First-principles data

Formula  Symmetry  Method  Result
Rb8Au2HgO  P-1, #2  r2SCAN  modulus of the mercury nuclear quadrupole coupling e²Qq/h 228 MHz; max. NQR freq. (Hg) 127 MHz
Mg2AuAlSe4  I-42m, #121  r²SCAN+rVV10  modulus of the gold nuclear quadrupole coupling e²Qq/h 104 MHz; max. NQR freq. (Au) 51.9 MHz
Sr2Pd4AuGe3  P-4m2  r2SCAN  modulus of the gold nuclear quadrupole coupling e²Qq/h 99.9 MHz; max. NQR freq. (Au) 50.0 MHz
Ce2NHCl2  Ibam, #72  r2SCAN  modulus of the hydrogen nuclear quadrupole coupling e²Qq/h 0.0023 MHz; max. NQR freq. (H) 0.0018 MHz; principal EFG component Vzz at the Cl site -0.72 ×10²¹ V/m²; electric field gradient asymmetry η at the chlorine nucleus 0.93; modulus of the chlorine nuclear quadrupole coupling e²Qq/h 1.41 MHz; max. NQR freq. (Cl) 0.801 MHz
MnPdPt2  P4/mmm, #123  r2SCAN  modulus of the palladium nuclear quadrupole coupling e²Qq/h 20.0 MHz; max. NQR freq. (Pd) 6.00 MHz; principal EFG component Vzz at the Pt site -2.76 ×10²¹ V/m²; electric field gradient asymmetry η at the platinum nucleus 0.40
Rb2CoTe3O12  R-3m  r2SCAN  modulus of the cobalt nuclear quadrupole coupling e²Qq/h 114 MHz; max. NQR freq. (Co) 24.4 MHz; principal EFG component Vzz at the Te site -19.5 ×10²¹ V/m²; electric field gradient asymmetry η at the tellurium nucleus 0.12
CsHg2MnBr8  P-1, #2  r²SCAN+U+rVV10  modulus of the mercury nuclear quadrupole coupling e²Qq/h 253 MHz; max. NQR freq. (Hg) 133 MHz; principal EFG component Vzz at the Mn site 0.56 ×10²¹ V/m²; electric field gradient asymmetry η at the manganese nucleus 0.89; modulus of the manganese nuclear quadrupole coupling e²Qq/h 4.48 MHz
Zr2IrIn  P4/mmm, #123  r2SCAN  modulus of the zirconium nuclear quadrupole coupling e²Qq/h 2.16 MHz; max. NQR freq. (Zr) 0.647 MHz; principal EFG component Vzz at the Ir site -14.4 ×10²¹ V/m²; electric field gradient asymmetry η at the iridium nucleus 0.00
TaIrGa  P-6m2, #187  r2SCAN  modulus of the iridium nuclear quadrupole coupling e²Qq/h 227 MHz; max. NQR freq. (Ir) 113 MHz
HgPdIr2O6  Cmmm, #65  r2SCAN  modulus of the iridium nuclear quadrupole coupling e²Qq/h 212 MHz; max. NQR freq. (Ir) 109 MHz
Hf3Ir2Sn3  P-62m  r2SCAN  modulus of the iridium nuclear quadrupole coupling e²Qq/h 243 MHz; max. NQR freq. (Ir) 121 MHz
Mg2IrPd  P4/mmm  r2SCAN  modulus of the iridium nuclear quadrupole coupling e²Qq/h 136 MHz; max. NQR freq. (Ir) 68.0 MHz
TiV5Au2  P-4m2, #115  r2SCAN  modulus of the gold nuclear quadrupole coupling e²Qq/h 22.5 MHz; max. NQR freq. (Au) 11.3 MHz
K3Sr2OsO6  C2/m, #12  r2SCAN  modulus of the osmium nuclear quadrupole coupling e²Qq/h 19.9 MHz; max. NQR freq. (Os) 10.5 MHz
Ba2AlGe  P2_1/m, #11  r2SCAN  modulus of the germanium nuclear quadrupole coupling e²Qq/h 15.1 MHz; max. NQR freq. (Ge) 2.44 MHz
BaIrP  P2_13, #198  r2SCAN  modulus of the iridium nuclear quadrupole coupling e²Qq/h 697 MHz; max. NQR freq. (Ir) 349 MHz